Within HSE06+D3(BJ)//r2SCAN+rVV10, a 2-atom W cluster on a free monolayer of MoS2, with one top S in 16 missing (lowest form found, unreacted with the surface) (remark: the same calculation in r2SCAN+rVV10 missed its lab check; rests on an intact structure that is metastable against reacting with the surface; the program warned about an electronic state; the flat form isn't level) is found to have a binding energy per atom against free atoms (positive if bound) of 5.07 eV. Within r2SCAN+rVV10, 3-atom Pd cluster on CH3-covered Si(111) with full coverage of one CH3 on each top-layer Si atom (lowest form found, unreacted with the surface) (remark: this method missed its lab check; rests on an intact structure that is metastable against reacting with the surface) is found to have a binding energy per atom against free atoms (positive if bound) of 1.99 eV. an adsorbed platinum cluster of 5 atoms on the clean Ta-terminated θ-TaN(0001) surface (lowest form found, unreacted with the surface) was studied in GGA-PBEsol (remark: the same calculation in r2SCAN+rVV10 missed its lab check; the program warned about an electronic state), where its binding energy per atom against free atoms (positive if bound) equals 7.72 eV.